Computed values

The reaction [C8H17O3P]H* + MoO2Cl2 → [C8H17O3P]MoO2Cl* + HCl at a full inhibitor layer of octylphosphonic acid (bound by OctPO3H2 + OH* → PC8H18O3* + H2O; 4.1 per nm²) on a-SiO2 with a surface OH coverage of 4.1 per nm² (lateral cell area 1.45 nm², under 10 Pa of gas) was studied in transition-state theory on r²SCAN+rVV10 (remark: not checked against measurements; a chelated product may be lower; an unconfirmed saddle; one patch of a glass that a learned potential made; the slab has a lower form; with estimated vibrations), where its decadic logarithm of the reverse reaction rate constant, k in s⁻¹, at 400 °C equals 11.6.

The reaction BuSH → SBu* + H* (by S-H scission; BuSH = butanethiol) on hydroxylated m-HfO2(-111) (2.3 terminal OH/nm², 2.3 bridging OH/nm²) (lateral cell area 1.31 nm², under 10 Pa of gas) was studied in transition-state theory on HSE06-D3(BJ)//r²SCAN+rVV10 (remark: r2SCAN+rVV10 missed its lab check on sticking probabilities; with estimated vibrations), where its log10[k(250 °C)/s⁻¹] for the adsorbed precursor state reacting equals 12.2.

Within rev-vdW-DF2//r²SCAN+rVV10, the reaction MoO2(acac)2 → MoO2(acac)* + acac* (MoO2(acac)2 = bis(acetylacetonato)dioxomolybdenum) on bare (100) face of TiN (1.78 nm² of surface per supercell) (remark: r2SCAN+rVV10 missed its lab check on barriers; a higher saddle may lie on the way; the saddle may be that of another motion) is found to have an E_TS relative to the separated reactants of -3.72 eV.

Within rev-vdW-DF2//r²SCAN+rVV10, the reaction HfCp(NMe2)3 → Hf(C5H5)(NMe2)2* + NMe2* (HfCp(NMe2)3 = (cyclopentadienyl)tris(dimethylamido)hafnium) at a full inhibitor layer of butyltrihydroxysilane (bound by Si(nBu)(OH)3 → SiC4H11O3* + ½ H2; 5.4 per nm²), less one molecule per cell, on clean (110) facet of W (1.48 nm² of surface per supercell) (remark: not checked against measurements; from a constrained structure, not a true saddle; the reference layer relaxed to a lower form) is found to have an E_TS relative to the separated reactants of 8.43 eV, an E_TS − E_IS, with the adsorbed state as initial state (IS) of 9.10 eV and a shift of the transition-state energy by the inhibitor, inhibited less uninhibited surface, each at its best site of 10.81 eV.

Within r²SCAN+rVV10, methoxo(methyl)bis(methylcyclopentadienyl)hafnium adsorbed on Ru(0001), with a full layer of H in fcc hollows (1.01 nm² cell) (remark: crowded by its periodic images) is found to have a d(H_ads–Ru_surf), shortest of 2.79 angstrom and a net charge of the adsorbed molecule by Bader charge analysis of 0.00 e.